Crystal & Symmetry & Case & Functional & Result \\
\hline
Co3Te8 & R-3 & - & r²SCAN+rVV10 & maximum local magnetic moment 0.52 μ_B; magnetisation μ0M 0.04 T; absolute value of the spin polarization at EF 84 %; energy advantage of parallel spin alignment over the best alternative arrangement 5 meV per magnetic atom \\
Sr2Au15Sn2 & R-3m & - & r²SCAN & theoretical density 14.29 g/cc; energy relative to competing phases 25 meV atom⁻¹; cohesive energy (E_coh) 3.51 eV/atom; total density of states (TDOS) at EF 0.29 per eV per atom \\
Cs2PtS2 & Immm & - & strained cells' levels (r²SCAN, without spin-orbit coupling) & electron DP constant 2.0 eV \\
BeHgSe2 & I-42d & temperature: 300, mass of: Hg, mass: 112.4 & Boltzmann equation in r²SCAN, with Hg's mass set to 112.4 & directionally averaged κL at 300 K from the r2SCAN phonon BTE with one element's mass altered 2.09 W/m·K; lattice thermal conductivity along the most conductive direction at 300 K (BTE, r2SCAN, atomic mass of one element changed) 2.16 W/m·K; κ_lat along the lowest-conductivity axis (T = 300 K, BTE, r²SCAN, mass of one atomic species changed) 1.96 W/m·K; κL,max/κL,min at 300 K (r²SCAN, BTE, mass of one element modified) 1.10; isotopically pure average lattice thermal conductivity at 300 K (r2SCAN, BTE, one element's mass changed) 2.10 W/m·K; mean relative phonon linewidth at 300 K (BTE, r2SCAN, one element's mass changed) 3.00 % \\